Computed values

r2SCAN meta-GGA predicts that SrSiP2 (space group C2/c) has an atomic volume of 23.0 A^3/atom.